{"formula": "calcium hafnium vanadium oxide (Ca2HfVO6)", "sg": "#14", "xc": "r2SCAN+U", "electron density of states mass [m_e]": 2.1, "effective density of conduction states at 300 K [per cm³]": 7.7e+19, "distance to the next conduction band of its spin [eV]": 0.00, "distance to the conduction bottom of the other spin [eV]": 0.70, "hole mass [m_e]": 6.9, "hole density of states mass [m_e]": 6.4}
{"formula": "indium tin bromide (In3SnBr5)", "sg": "#19", "xc": "r2SCAN+rVV10", "electron density of states mass [m_e]": 1.7, "effective density of conduction states at 300 K [per cm³]": 5.6e+19, "distance to the next conduction band [eV]": 0.00, "hole mass [m_e]": 1.3, "hole density of states mass [m_e]": 2.3, "effective density of valence states at 300 K [per cm³]": 8.5e+19}
{"formula": "cesium mercury fluoride (CsHgF4)", "sg": "#15", "xc": "r2SCAN", "electron density of states mass [m_e]": 13, "effective density of conduction states at 300 K [per cm³]": 1.2e+21, "distance to the next conduction band of its spin [eV]": 0.00, "hole mass [m_e]": 7.0, "hole density of states mass [m_e]": 12, "effective density of valence states at 300 K [per cm³]": 1.1e+21}
{"formula": "Mg30NiFeO32", "sg": "P4/mmm", "xc": "r2SCAN+U", "electron density of states mass [m_e]": 7.0, "effective density of conduction states at 300 K [per cm³]": 4.7e+20, "distance to the next conduction band of its spin [eV]": 0.03, "distance to the conduction bottom of the other spin [eV]": 0.68, "hole density of states mass [m_e]": 13, "effective density of valence states at 300 K [per cm³]": 1.2e+21}